Calculations on the substitutional Ta-S pair (both on Cu sites) in Cu (copper) (Fm3̄m, no. 225) (supercell of 108 sites, pair distance 2.46 Å, ideal sites 2.53 Å apart, 4 shared host neighbours) with r²SCAN yield a closest S-Cu contact of 2.49 Å and an off-center displacement of S of 0.10 Å.